Compound  Space group  Case  Method  Lowest optical phonon at the zone centre (negative if imaginary) [cm⁻¹]
tetragonal ordered In0.5Al0.5P0.5Sb0.5  P-4m2  -  r²SCAN  42.56
Pd7Al  I4/mmm  -  GFN1-xTB (tight binding)  75.41
Sr2AsCl  R-3m  -  BEEF-vdW  74.13
monoclinic In4Se3S2  C2/m  -  PET-OMat-S (machine-learned potential)  50.55
tetragonal HfCr4Al3  P4/mmm  -  MACE-MPA-0 (machine-learned potential)  84.83
C8H6O4  P-1  -  r2SCAN+D3(BJ)  68.62
tetragonal W4Ag  I4/m  -  SevenNet-l3i5 (machine-learned potential)  112.2
rhombohedral In5Ga2N7  R3m  -  GGA-PBEsol  41.06
rhombohedral PbMgSSe  R-3m  -  PET-MAD-S 1.6 (machine-learned potential)  43.84
orthorhombic CuFeNi4  Pmmm  -  MACE-MPA-0 (machine-learned potential)  88.81
hexagonal CoNiPt2  P-6m2  -  EAM (force field)  34.38
tetragonal Co2WSi2  I4/mmm  -  GGA-PBEsol  103.1
monoclinic C9H10P2  P2_1  -  rVV10  33.59
tetragonal carbon dioxide  P4_2/mnm  at 0.5 GPa  LDA  132.0
rhombohedral ordered Cd0.5Zn0.5Te  R3m  -  PET-OMat-S (machine-learned potential)  32.82
trigonal BaScPd2Sb2  P-3m1  -  MACE-MPA-0 (machine-learned potential)  59.54